First-principles data

Calculations on a F_{C} center in 4H-SiC (4H polytype, hexagonal (h) C site, neutral, 1 unpaired electron, F relaxed off the site, averaged over directions) with r2SCAN + T-matrix and Boltzmann transport (remark: this method missed its lab check; leaves out scattering by the defect's spin or reorientation; may not be converged in the phonon mesh; rough, as a distortion around the defect is nearly unstable) yield a phononic thermal conductivity at 300 K with 1 × 10¹⁷ defects per cubic centimeter of 425 W/m·K, a lattice thermal conductivity (LTC) with 1 × 10^18 defects/cm^3 at T = 300 K of 401 W/m·K, a κL at 300 K with 1 × 10¹⁹ defects/cm³ of 301 W/m·K and a lattice contribution to the thermal conductivity at 300 K with 1 × 10²⁰ defects per cm³ of 152 W/m·K.
Calculations on W on Si's site in diamond cubic Si (space group Fd-3m) (neutral, 2 unpaired electrons, 1e20 defects/cm³) with HSE06 (partly with r2SCAN force constants) + T-matrix and Boltzmann transport (remark: the same calculation in r2SCAN missed its lab check; leaves out scattering by the defect's spin or reorientation; from a small supercell, whose images affect the defect strongly) yield a phonon thermal conductivity at 300 K with the defect's mass mismatch but unchanged force constants of 63.3 W/m·K and a lattice thermal conductivity κL at 300 K including only the force-constant perturbation of the defect of 109 W/m·K.
Calculations on a Pt_{Si} center in beta-Si3N4 (1E20 defects/cm3 of charge -4, Pt relaxes away from the ideal site, phonon scattering by carriers not included) with PBEsol (partly with r2SCAN force constants) + T-matrix and Boltzmann transport (remark: the same calculation in r2SCAN missed its lab check on dopants that give free carriers; the defect's scattering is probably a little low; this method makes the pure crystal's conductivity far too high) yield a κL (⊥ c, 300 K) of 29.4 W/m·K and a c-axis lattice thermal conductivity κL at 300 K of 52.6 W/m·K.
Calculations on a Sb_{Zn} center in GaInZnO4 (space group R3m) (orientationally averaged, ordered configuration, 1×10²⁰ cm⁻³ defects in the +1 charge state, without scattering by free carriers) with r2SCAN + T-matrix and Boltzmann transport (remark: this method missed its lab check on dopants that give free carriers; the real, disordered material conducts heat much less well) yield a phonon thermal conductivity at 300 K with the defect's mass mismatch but unchanged force constants of 22.2 W/m·K.
With HSE06 (partly with r2SCAN force constants) + T-matrix and Boltzmann transport, we obtain for H on O's site in rutile SnO2 (space group P42/mnm) (charge +1, no free-carrier scattering, 1e20 defects/cm³) (remark: the same calculation in r2SCAN missed its lab check on dopants that give free carriers; the defect's scattering is probably a little low) a κL (⊥ c, 300 K) of 26.4 W/m·K and a c-axis lattice thermal conductivity κL at 300 K of 40.6 W/m·K.
With HSE06 (partly with r2SCAN force constants) + T-matrix and Boltzmann transport, we obtain for Mg on In's site in bixbyite In2O3 (space group Ia-3) (C2-symmetric In site, charge +1, no free-carrier scattering, 1e20 defects/cm³) (remark: the same calculation in r2SCAN missed its lab check on dopants that give free carriers) a phonon thermal conductivity at 300 K with the defect's mass mismatch but unchanged force constants of 12.3 W/m·K.
With HSE06 (partly with r2SCAN force constants) + T-matrix and Boltzmann transport, we obtain for a Ba_{Ga} center in GaN (-1 charge state, 1 × 10²⁰ defects per cm³, excluding scattering by free carriers, isotropic average) (remark: the same calculation in r2SCAN missed its lab check on dopants that give free carriers; the defect's scattering is probably a little low; from a small supercell, whose images affect the defect strongly) a lattice thermal conductivity κL at 300 K including only the force-constant perturbation of the defect of 95.8 W/m·K.
With HSE06 (partly with r2SCAN force constants) + T-matrix and Boltzmann transport, we obtain for an As_{Ga} center in α-Ga2O3 (neutral defects, 1 × 10²⁰ cm⁻³, directionally averaged) (remark: the same calculation in r2SCAN missed its lab check; may not be converged in the phonon mesh) a phonon thermal conductivity at 300 K with the defect's mass mismatch but unchanged force constants of 14.7 W/m·K and a lattice thermal conductivity κL at 300 K including only the force-constant perturbation of the defect of 12.4 W/m·K.
With r2SCAN + T-matrix and Boltzmann transport, we obtain for a B_{Al} center in AlN (neutral defects, 1 × 10²⁰ cm⁻³, directionally averaged) (remark: this method missed its lab check) a lattice thermal conductivity κL at 300 K for a boundary mean free path of 20 nm of 31.6 W/m·K, a lattice thermal conductivity κL at 300 K for a boundary mean free path of 100 nm of 77.4 W/m·K and a lattice thermal conductivity κL at 300 K for a boundary mean free path of 1000 nm of 162 W/m·K.
Calculations on Cd on In's site in zinc-blende InP (space group F-43m) (charge -1, no free-carrier scattering, 1e20 defects/cm³) with PBEsol (partly with r2SCAN force constants) + T-matrix and Boltzmann transport (remark: the same calculation in r2SCAN missed its lab check on dopants that give free carriers) yield a phonon thermal conductivity at 300 K with the defect's mass mismatch but unchanged force constants of 51.0 W/m·K.
With PBEsol (partly with r2SCAN force constants) + T-matrix and Boltzmann transport, we obtain for a Sb_{Al} center in sapphire (Al2O3) (q = +2, without phonon-carrier scattering, orientational average) (remark: the same calculation in r2SCAN missed its lab check on dopants that give free carriers; the defect's scattering is probably a little low) a phononic thermal conductivity at 300 K with 1 × 10¹⁷ defects per cubic centimeter of 36.4 W/m·K, a lattice thermal conductivity (LTC) with 1 × 10^18 defects/cm^3 at T = 300 K of 36.3 W/m·K, a κL at 300 K with 1 × 10¹⁹ defects/cm³ of 34.7 W/m·K, a lattice contribution to the thermal conductivity at 300 K with 1 × 10²⁰ defects per cm³ of 26.7 W/m·K and a lattice part of the thermal conductivity at 300 K with 1 × 10²¹ defects per cm³ of 13.1 W/m·K.
With r2SCAN + T-matrix and Boltzmann transport, we obtain for a B_{As} center in GaAs (charge -2, defect conc. 1E20 cm-3, w/o free-carrier scattering) (remark: this method missed its lab check on dopants that give free carriers; the defect's scattering is probably a little low) a lattice thermal conductivity κL at 300 K including only the force-constant perturbation of the defect of 34.5 W/m·K.
Calculations on Ce on C's site in C (space group Fd-3m) (neutral) with PBEsol (partly with r2SCAN force constants) + T-matrix and Boltzmann transport (remark: the same calculation in r2SCAN missed its lab check; from a small supercell, whose images affect the defect strongly) yield a phononic thermal conductivity at 300 K with 1 × 10¹⁷ defects per cubic centimeter of 2280 W/m·K, a lattice thermal conductivity (LTC) with 1 × 10^18 defects/cm^3 at T = 300 K of 2090 W/m·K, a κL at 300 K with 1 × 10¹⁹ defects/cm³ of 1350 W/m·K and a lattice contribution to the thermal conductivity at 300 K with 1 × 10²⁰ defects per cm³ of 380 W/m·K.
With HSE06 (partly with r2SCAN force constants) + T-matrix and Boltzmann transport, we obtain for a Si_{Ge} center in Ge (uncharged defects, concentration 1×10^20 cm^-3) (remark: the same calculation in r2SCAN missed its lab check) a phonon thermal conductivity at 300 K with the defect's mass mismatch but unchanged force constants of 60.1 W/m·K and a lattice thermal conductivity κL at 300 K including only the force-constant perturbation of the defect of 65.7 W/m·K.
Calculations on a C_{Al} center in cubic AlP (defect charge +1, carrier-phonon scattering not included) with r2SCAN + T-matrix and Boltzmann transport (remark: this method missed its lab check on dopants that give free carriers; the defect's scattering is probably a little low) yield a phononic thermal conductivity at 300 K with 1 × 10¹⁷ defects per cubic centimeter of 106 W/m·K, a lattice thermal conductivity (LTC) with 1 × 10^18 defects/cm^3 at T = 300 K of 105 W/m·K, a κL at 300 K with 1 × 10¹⁹ defects/cm³ of 96.1 W/m·K, a lattice contribution to the thermal conductivity at 300 K with 1 × 10²⁰ defects per cm³ of 64.2 W/m·K and a lattice part of the thermal conductivity at 300 K with 1 × 10²¹ defects per cm³ of 30.1 W/m·K.
Calculations on a W_{B} center in zinc blende BAs (net charge -1, off-centre W in the optimised geometry, akin to an interstitial with an adjacent vacancy, scattering by mobile carriers omitted) with PBEsol (partly with r2SCAN force constants) + T-matrix and Boltzmann transport (remark: the same calculation in r2SCAN missed its lab check on dopants that give free carriers; rough, as it's largely extrapolated to long waves; rough, as its electronic state depends on the k-points; sensitive to a small gap between the defect's levels) yield a lattice part of the thermal conductivity at 300 K with 1 × 10²¹ defects per cm³ of 21.0 W/m·K.